Calculated properties

With r²SCAN, we obtain for Zn substituting for Al in AgAlO2 (space group Pna21) (1 in 8) a lattice constant a of 5.432 Å, a lattice constant b of 6.974 Å, a lattice constant c of 5.413 Å, a mean distance from the doped site to its 4 nearest neighbours of 1.941 Å and a change in volume per atom of 0.663 %.